Calculated properties

When the aqueous cleavage of the Si-N bond of Si(OPO(OH)2)(OH)2-NHSiH3 (a cluster model of nitride in phosphoric acid) by HF with H3PO4 (3 further explicit waters, etchant at 1 mol/L, its parts already together, associative path) is calculated with ωB97M-V/SMD//B3LYP-D4 (remark: this method missed its lab check), the electronic energy of INT3 (adduct) relative to the separated reactants is -127.4 kJ mol⁻¹, the ΔE_elec of TS4 (Si–N cleavage) vs. separated reactants is -94.8 kJ mol⁻¹ and the E_elec(PC) rel. to isolated reactants is -159.3 kJ mol⁻¹.

When rutile TiO2 codoped with 2 Al_Ti and 1 Mo_Ti per 16 f.u. (lowest arrangement found, stress-free, space group Cm, the ideal rutile cell's axes a ≤ b) is calculated with GGA-PBEsol (remark: the same calculation in r2SCAN+rVV10 missed its lab check; functionals disagree on whether it's polar; the cell is polar, so this may be a frozen ferroelectric's response; undoped rutile TiO2 comes out much too soft), the frequency of the soft mode polarized along a is 80 cm-1, the ω_soft (E ∥ b) is 80 cm-1, the ω_soft (E ∥ c) is 66 cm-1, the fraction of the a-axis ionic permittivity due to the soft mode is 0.13, the proportion of the ionic dielectric response along b arising from the soft phonon is 0.13 and the proportion of the ionic dielectric response along c arising from the soft phonon is 0.45.

When the Y(La)–O(i) complex in hexagonal La2O3 (P-3m1, trigonal) (charge -1, spin 1/2, about Cs symmetry, nucleus: La with 7 O at 2.35 to 2.73 Å, 3.93 Å from the atom with the most spin) is calculated with DD-PBE0 on HSE06 geometries (remark: this charge is never the stable one; the isotropic part lacks core polarization), the isotropic HFCC for lanthanum-139 is 23.3 MHz and the axial component T of the ¹³⁹La A-tensor (A∥ = a_iso + 2T) is 10.6 MHz.

When cleavage of hydrogen from surface-bound CH2CH, with C2H2 and H both staying adsorbed, on Ni2Al3(10-11) terminated by aluminum is calculated with harmonic transition-state theory on rev-vdW-DF2 (remark: this method missed its lab check on barriers), the log10 of the forward rate coefficient in s⁻¹ at 200 °C is 7.2, the log10 of the forward rate coefficient in s⁻¹ at 300 °C is 8.3, the log10 of the forward rate coefficient in s⁻¹ at 400 °C is 9.0 and the log10 of the reverse rate constant in s⁻¹ at 300 °C, per site at unit coverages is 4.3.

When the aqueous conversion of [Hg(SO4)(OH)(H2O)2]⁻ (distorted seesaw, singlet, ligand bound by 1 sulfuryl O) to [Hg(SO4)(OH)(H2O)]⁻ (T-shaped, singlet, ligand bound by 1 sulfuryl O) (balanced by liquid water; ligand, in any protonation state: sulfate) is calculated with ωB97M-V/SMD//B3LYP-D4 with no outer waters (remark: not checked against measurements), the standard Gibbs free energy change at 25 °C is -3.5 kJ mol⁻¹.

We ran r²SCAN with a full core hole on an O atom (neighbours Ga at 1.83 Å (which has 4 O), Ga at 1.87 Å (4 O), Ga at 2.18 Å (6 O); 2.01 Å from the defect) at an O vacancy (charge +2; the missing O was bonded to 2 Ga and 1 Zn; nearest metals Zn at 1.6 Å, Ga at 2.2 Å, Ga at 2.6 Å, Zn at 3.2 Å and Ga at 3.3 Å) in amorphous Ga-Zn oxide (Ga:Zn = 1:1) (remark: such values missed their lab check; a learned potential made the glass; includes a lasting rearrangement of the glass) and found that its oxygen K-edge absorption threshold shift ΔE relative to the same atom in the absence of the defect is 0.54 eV and its O K-edge absorption centroid shift relative to the same atom without the defect is -0.42 eV.

When a Ga atom (bonded to 4 O at 1.83 to 1.89 Å) in a-InGaO (In:Ga = 2:1) (defect-free, quenched sample 7) is calculated with r2SCAN meta-GGA (remark: such values missed their lab check; a learned potential made the glass; the sign means little, as η is near 1), the quadrupole interaction constant C_Q of the ⁷¹Ga nucleus is 13.5 MHz and the EFG tensor asymmetry is 0.90.

When an O atom (bonded to 2 Ga and 1 Zn; 3.06 Å from the defect) at an O vacancy (charge +2; the missing O was bonded to 1 Ga and 2 Zn; nearest metals Zn at 1.8 Å, Ga at 2.4 Å, Zn at 2.5 Å, Zn at 2.7 Å and Ga at 2.8 Å) in amorphous In-Ga-Zn oxide (In:Ga:Zn = 1:3:6) is calculated with r2SCAN meta-GGA (remark: not checked against measurements; a learned potential made the glass; includes a lasting rearrangement of the glass; without the cell's charged background, about 0.2 eV higher per unit of positive charge; with the core hole its sign may differ), the initial-state chemical shift of the O 1s binding energy from its mean in the defect-free film is 0.12 eV and the change in the atom's initial-state O 1s binding energy on introducing the defect is -0.04 eV.

We ran r²SCAN ΔSCF on HSE06 geometries on an O atom (bonded to 1 H at 1.00 Å, 1 Ga at 1.87 Å and 1 In at 2.13 Å; bonded to the added H; 2.5 Å into the amorphous InGa3Zn2O8 from the interface) at a Ga vacancy with added H (charge -2; 3.0 Å into the amorphous InGa3Zn2O8 from the interface) in a stack of HfO2 on InGa3Zn2O8 (both amorphous) (remark: atoms' shifts narrowly missed their lab check; one small model of the interface; includes a wider rearrangement of the stack; an unsure alignment) and found that its defect-induced shift in the O 1s binding energy of the same atom is 1.26 eV.

We ran harmonic transition-state theory on optB88-vdW//rev-vdW-DF2 on the reaction RhF6* → RhF5* + F* on Si-terminated MnP-type RhSi(011) (axes b < a < c) precovered with 3.8 N(CH3)2 per nm² (1.58 nm² cell) (remark: the same calculation in rev-vdW-DF2 missed its lab check on clean surfaces' barriers; the layer rearranges into a higher form than its reference, and a lower one may exist; any barrier to entering the layer is left out; may be too fast, as any rise to the separated fragments isn't counted) and found that its log10 of the reactive sticking coefficient at 300 °C, neglecting site blocking by the layer is 0.0.

We ran HSE06 hybrid DFT on the Al(Si)–Al(Si) complex in 4H-SiC (4H polytype, charge -1, spin 1/2, on the hexagonal site of Si and the hexagonal site of Si, about Cs symmetry, nucleus: C with 4 Si at 1.87 to 1.89 Å, 2.99 Å from the atom with the most spin, mean of 2 alike) and found that its A(¹³C) principal value (smallest in magnitude) is -0.64 MHz, its intermediate-magnitude principal value of the ¹³C hyperfine tensor is -1.20 MHz, its largest-magnitude principal value of the ¹³C hyperfine tensor is 6.62 MHz and its core polarisation term of the ¹³C isotropic HFCC is -2.74 MHz.

When a Zn atom (bonded to 3 O; to 4 O without the defect; 1.77 Å from the defect) at an O vacancy (charge 0; the missing O was bonded to 2 In and 2 Zn; nearest metals In at 1.6 Å, Zn at 1.8 Å, In at 2.3 Å, Zn at 2.5 Å and Zn at 3.4 Å) in a-In–Ga–Zn–O with cation ratio In:Ga:Zn = 2:1:3 is calculated with HSE06 on r²SCAN geometries (remark: such values missed their lab check; a learned potential made the glass), the ⁶⁷Zn quadrupolar coupling constant C_Q is 25.8 MHz.

When the band of the C-H stretch of CH3 bonded to N (the higher in wavenumber of 2 such; 2 modes per cell) at the reacting site before the step NMe2* → NMe* + CH3* (earlier: NMe2 is adsorbed alone) on uncovered (0001) face of ruthenium (1.0 nm² cell) is calculated with GGA-PBEsol (remark: such values missed their lab check in r2SCAN+rVV10), the mean harmonic wavenumber weighted by IR intensity is 2912 cm-1.

When Mn on Sn's site in rutile SnO2 (P42/mnm) (charge 0, spin 3/2, about D2h symmetry, nucleus: Sn with 6 O at 2.05 to 2.08 Å, 3.15 Å from the atom with the most spin, mean of 2 alike) is calculated with PBEsol on HSE06 geometries, the spin density integrated over the atom's Voronoi cell is 0.009 electrons.

We ran HSE06 ΔSCF on r²SCAN+rVV10 geometries on a surface Si atom (bonded to Si and 2 Ge, and to Ti of the adsorbate; 0.1 Å above the adsorbate-free surface's top heavy atom) beside the adsorbed product of the step Si-H* + Ti(NMe2)4 → Si-Ti(NMe2)3* + HNMe2 on Si0.5Ge0.5(100)(2×1) surface with one hydrogen atom bonded to each end of every dimer (coverage 0.82 per nm²) (remark: its lab check passed, but had no case like this; one random arrangement of the alloy; the product may have lower forms) and found that its E_B(Si 2p3/2) (adsorbate-free surface E_vac = 0, calibrated to one experimental line) is 103.64 eV and its Si 2p3/2 binding energy shift relative to the substrate peak is -0.36 eV.

We ran HSE06 hybrid DFT on polar orthorhombic (Pca21) Hf0.5Zr0.5O2 with Al on 3.12% of the cation sites and P on 3.12% of the cation sites (stress-free, one quasi-random Hf15Zr15AlPO64 cell, single domain, axis 1 the long one and 3 along the polarization as counted from fluorite) (remark: not checked against measurements) and found that its piezoelectric modulus e33 is -1.58 C m⁻², its piezoelectric modulus e31 is -2.38 C m⁻², its piezoelectric modulus e32 is -1.71 C m⁻², its piezoelectric modulus e15 is -0.42 C m⁻² and its piezoelectric modulus e24 is 0.35 C m⁻².

We ran HSE06 hybrid DFT on La on Hf's site next to P on Si's site in HfSiO4 (I41/amd) (in its lowest form at each charge) (remark: not checked against measurements) and found that its formation enthalpy change ΔH_f of the defect (q = -2, E_F = E_VBM) at -1.5% hydrostatic volumetric strain is 498 meV, its formation enthalpy change ΔH_f of the defect (q = -2, E_F = E_VBM) at +1.5% hydrostatic volumetric strain is -502 meV, its formation energy at -2% (001) biaxial strain relative to the unstrained crystal, charge state -2, Fermi level at the valence band maximum is 755 meV, its formation energy at +2% (001) biaxial strain relative to the unstrained crystal, charge state -2, Fermi level at the valence band maximum is -726 meV, its strain-induced shift in formation energy for the lowest-energy defect orientation, uniaxial stress along [100], -1% strain, q = -2, E_F = E_VBM is 177 meV and its strain-induced shift in formation energy for the lowest-energy defect orientation, uniaxial stress along [100], +1% strain, q = -2, E_F = E_VBM is -181 meV.

We ran GGA-PBEsol on the band of the bend of SiH bonded to three Si (4 modes per cell) at the reacting site after the step SiHCl3(g) → SiHCl2* + Cl* (at two bonded surface atoms (bare Ge and bare Ge)) on Si(110) surface with all other sites capped by H (1.3 nm² cell) (remark: not checked against measurements; the product may have lower forms; rough, from few k-points) and found that its I_IR per cell (in-plane, x + y) is 730 km/mol.

When an O atom (bonded to 3 Ga; 2.37 Å from the defect) at interstitial H (charge -1; as H on metal; nearest metals Ga at 1.5 Å, Ga at 2.7 Å, Ga at 2.8 Å, Ga at 2.9 Å and Ga at 3.1 Å) in a-InGaO (In:Ga = 1:5) is calculated with r2SCAN meta-GGA (remark: not checked against measurements; a learned potential made the glass; usually not the lowest form at this charge; without the cell's charged background, about 0.2 eV higher per unit of positive charge; with the core hole its sign may differ), the initial-state chemical shift of the O 1s binding energy from its mean in the defect-free film is -0.15 eV and the change in the atom's initial-state O 1s binding energy on introducing the defect is -0.34 eV.

When the aqueous cleavage of the Si-O bond of Si((CH2)3NH2)(OH)2-OSiH3 (a cluster model of a low-k film or a silane's monolayer) by water (helped by H3PO4) (3 further explicit waters, etchant at 1 mol/L, associative path) is calculated with r²SCAN-D4/SMD//B3LYP-D4 (remark: this method missed its lab check; in ωB97M-V/SMD it lies below a neighboring minimum, so is no barrier from that side), the ΔG‡(TS1) vs. separated reactants (Si–O formation + H transfer, 25 °C) is 25.3 kJ mol⁻¹.

When the reaction Ir(C2H4)2(acac)* + H* → Ir(C2H4)2* + Hacac* on Ir(211) (Hacac: acetylacetone (enol), acac: acetylacetonate) is calculated with harmonic transition-state theory on RPBE//rev-vdW-DF2 (remark: DFT didn't follow the whole path), the log10 of the forward rate coefficient in s⁻¹ per surface site at 200 °C, for unit coverages of the reactants is 6.0, the log10 of the forward rate coefficient in s⁻¹ per surface site at 300 °C, for unit coverages of the reactants is 7.2, the log10 of the forward rate coefficient in s⁻¹ per surface site at 400 °C, for unit coverages of the reactants is 8.1 and the log10 of the reverse rate constant in s⁻¹ at 300 °C, per site at unit coverages is -9.2.

We ran r²SCAN ΔSCF on r²SCAN+rVV10 geometries on an F atom (bonded to W, and to Ga of the surface; F-W 2.07 Å, F-surface Ga 1.98 Å) of intact adsorbed WF6 on clean GaN(10-10) slab (coverage 1.01 per nm²) (remark: its lab check passed, but had no case like this; partly dissociated, with a bond stretched by over 18%) and found that its E_B(F 1s) (adsorbate-free surface E_vac = 0, calibrated to one experimental line) is 690.52 eV.

When the etch step (*C)3CH + HF(g) → (*C)2CHF + *CH (HF breaking the C-C back bond) on diamond(111), with one H on each top C atom (0.88 nm² cell) is calculated with transition-state theory on r²SCAN+rVV10 (remark: this method missed its lab check on barriers), the base-10 logarithm of the reaction rate in s⁻¹ per unoccupied site, starting from the gaseous reactant at 1 Torr and 25 °C is -89.3, the base-10 logarithm of the reaction rate in s⁻¹ per unoccupied site, starting from the gaseous reactant at 1 Torr and 250 °C is -49.8, the base-10 logarithm of the reaction rate in s⁻¹ per unoccupied site, starting from the gaseous reactant at 1 Torr and 600 °C is -28.7 and the decadic logarithm of the barrier-crossing rate constant in s⁻¹ from the adsorbed state at 25 °C is -83.5.

We ran r²SCAN+rVV10 on rescaled rev-vdW-DF2 geometries on Cl diffusion into the Si-terminated (112) surface of tetragonal MoSi2 (1.2 Cl atoms/nm², from its most stable site up to 2.15 Å deep to that 2.15 to 4.3 Å deep) (remark: not checked against measurements; a host atom moved far off its site; metastable, as a structure with a displaced host atom lies over 1 eV lower; the saddle leads to a state with a displaced host atom; not the effective barrier, as the route passes a lower minimum that would trap the atom) and found that its energy of the saddle point relative to the starting site, without zero-point energy is 1.25 eV.